At the GGA-PBEsol level, In2AlP3 (space group I-4m2) (on the lattice of In2AlAs3) shows a mean distance to the nearest neighbour of 2.553 Å and a mean distance from the P site to its 4 nearest neighbours of 2.577 Å.
At the GGA-PBEsol level, MoZrN<sub>2</sub> (space group P-6m2) ((0001)-plane biaxial strain: +1.5%) shows a lattice constant a of 2.981 Å, a lattice constant c of 5.763 Å, a density of 8.060 g/cm³, a mean distance to the nearest neighbour of 2.204 Å, a shortest distance from Mo to its first shell of neighbours of 2.162 Å and a longest distance from Mo to its first shell of neighbours of 2.162 Å.